First-principles data

PET-OMAD-S (machine-learned potential) run on AlGaSc2N4 [P3m1, No. 156] finished: E_form = -1.35 eV atom⁻¹
PET-OMat-S (machine-learned potential) run on Na2HgTe [Fm-3m] finished: E_form = -0.67 eV atom⁻¹
r2SCAN run on CdB2GeO6 [R-3] finished: E_form = -2.14 eV atom⁻¹
AM05 run on Cu3Ir2Pt [P-6m2, No. 187] (remark: doubtful: it includes the strain energy of another functional's geometry) finished: E_form = 0.07 eV atom⁻¹